| Formula | Space group | Theory | ⟨Z*⟩(Sn) [e] |
|---|---|---|---|
| Na2MnSnS4 | #5 | derived from Berry phases for the Born charges (r2SCAN+rVV10) | 3.22 |